Simulation summary

formula  space group  case  functional  remark  electron effective mass m* [m_0]  measured
monoclinic Ca2HfSnO6  C2/m, no. 12  -  LAK  doubtful  0.57  -
monoclinic SnGeSi2O8  Pm, no. 6  -0.75% isotropic strain within the (001) plane  GGA-PBEsol  -  0.34  -
orthorhombic In2SeS  Pnma, no. 62  -  r2SCAN+D3(BJ)  -  0.15  -
trigonal BaAlSiH  P3m1, no. 156  -  LDA  -  0.25  -
orthorhombic FePI  Pmn2_1, no. 31  -  GGA-PBEsol  -  1.51  -
cubic Li3SrGaTe4  P-43m, no. 215  -  GGA-PBE  -  0.27  -
trigonal Cd3ZnSe4  P3m1, no. 156  uniaxially strained by +4.5% along [11-20], zero transverse strain  GGA-PBEsol  -  0.05  -
rhombohedral InBN2  R3m, no. 160  -  GGA-PBEsol  -  0.17  -
tetragonal LuNbO4  P-4m2, no. 115  -  GGA-PBEsol  doubtful  0.58  -
hexagonal Rb5AgTe3  P-62m, no. 189  under 2 GPa  GLLB-SC  -  0.35  -
BaTiO3  Amm2  -1.2% biaxial strain in the (001) plane  LDA  -  0.65  unstrained BaTiO3 (phase not stated): electron mass = 10 m_e (smallest effective mass, slightly oxygen-deficient)
rhombohedral HfSiC2  R3m, no. 160  under uniaxial strain of +1% in the [1-100] direction  GGA-PBE  doubtful  0.47  -
YSc2Al2N5  R3m  -  GGA-PBE  -  0.33  -
MgCd2ZnO4  P3m1  -0.5% biaxial strain in the (11-20) plane  GGA-PBE  -  0.11  -
Y2O3  Pbcn  -  r²SCAN  -  1.16  -
Mo4SSe7  Pm  -2.4% uniaxial strain along [100]  PBE+D3(BJ)  doubtful  0.49  -
AlBNAs  P-6m2  +0.5% biaxial strain in the (0001) plane  PBE+D3  -  0.25  -
trigonal WMoS2Se2  P3m1, no. 156  -  GLLB-SC  -  0.53  -
PbSb2O6-type SrSb2O6  P-31m, no. 162  under uniaxial strain of -3% in the [0001] direction  GGA-PBEsol  -  0.39  -
monoclinic Pb2ZrSnO6  Pm, no. 6  constrained to the Pb2ZrTiO6 lattice  GGA-PBE  -  0.55  -
A-type La2O3  -  -1.5% isotropic strain within the (11-20) plane  GGA-PBEsol  -  1.25  -
rhombohedral Li2Sr6SbAsO12  R-3, no. 148  +1.6% biaxial strain parallel to (11-20), zero out-of-plane strain  r2SCAN+SOC  -  0.44  -
Cd3Mg3S5Se  Pmm2  -  GGA-PBEsol  -  0.25  -
MnAl2O4 spinel  Fd-3m, no. 227  -  r²SCAN  -  0.38  -